Simulation summary

- Co3Ga (Fm-3m), Ir substituting for Co (next to 8 Co), 1 in 24: WC D(E) averaged from about 0.4 eV below to about 0.4 eV above E_F 1.209 states/eV per atom, spin polarisation near the Fermi level -63.58 %, maximum local spin moment 1.700 μ_B
- monoclinic Be2Hg5Te7 (beryllium mercury telluride) (Cm), neutral Te vacancy defect (site 1 of 7), 42-atom cell, μ_i = μ_i(pure element): SevenNet-0 (machine-learned potential) defect formation enthalpy ΔH_f 1.09 eV
- orthorhombic Sc4SnGeO4 (Cmmm): MGGAC reflectance (589 nm) 12.01 %, n at 589 nm 1.714, optical constant k at λ = 589 nm 0.653, n at 193 nm 1.297, optical constant k at λ = 193 nm 1.116
- hexagonal Ba-Y-Ru compound BaY3Ru (P6_3/mmc): DFT-PBEsol calculated band gap E_g 0.00 eV
- W3GeSi5, thin (110)-oriented layer, thickness of about 9 Å, with substitution of the outermost Ge by Pd: DFT (r2SCAN) D(E) averaged from about 0.2 eV below to about 0.2 eV above E_F 0.474 states/eV per atom
- La6ZnIn (I4/mmm), (100) surface, 7.9 Å film: hybrid DFT (HSE06) calculated band gap E_g 0.00 eV
- tetragonal Fr2MgF4 (francium magnesium fluoride) (I4/mmm), (100) surface, 4.2 Å thick: HISS electron affinity 0.92 eV
- tetragonal Hf-Pd-Cu compound Hf4PdCu(110) surface (P4/mmm), 4.5 Å thick: hybrid DFT (HSE06) calculated band gap E_g 0.00 eV
- Be2Cd2SnPb3As8 (C2): PET-OMAD-S (machine-learned potential) modulus of rigidity (Hill average) 22.60 GPa, Young's modulus E in the Hill approximation 59.39 GPa, frequency of the highest optical mode at Γ in the computed cell 501.8 cm^-1, ΔH_mix relative to BeCdSn2As4 (I-4) and BeCdPb2As4 (I-4) -2.233 meV/atom, ν_H 0.314, polycrystalline longitudinal elastic wave velocity v_l 3.608 km/s
- hexagonal Y2PtSi3 (yttrium platinum silicide) (P6/mmm), Zr dopant on an Y site (next to 12 Si), 1/8 substitution: BEEF-vdW (remark: doubtful) ΔE_sub 0.80 eV
- tetragonal Mn-Fe-Co compound Mn2FeCo(100) surface (I-4m2), 6.9 Å thick: DFT (r2SCAN) (remark: doubtful) WF 4.58 eV
- trigonal ScAl2Si2 (scandium aluminum silicide) (P-3m1), (0001) surface, 12.3 Å thick: DFT-PBEsol WF 4.20 eV
- rhombohedral Ta2Cr2O11 (tantalum chromium oxide) (R-3m), S dopant on an O site (site 3 of 3), 1/22 substitution: DFT (r2SCAN) (remark: doubtful: it includes the strain energy of another functional's geometry) ΔE_sub 2.37 eV
- trigonal Zr3NbGa2C2 (zirconium niobium gallium carbide) (P3m1): DFT (r2SCAN) D(E) averaged from about 0.4 eV below to about 0.4 eV above E_F 0.342 states/eV per atom
- monoclinic CaB2S4 (Cc), neutral antisite B on the S sublattice (site 2 of 4), 42-atom cell, μ_i = μ_i(pure element): DFT-PBEsol defect formation enthalpy ΔH_f 3.47 eV
- Fe3PtNi2 (Pmma): MACE-MPA-0 (machine-learned potential) formation energy -0.11 eV atom⁻¹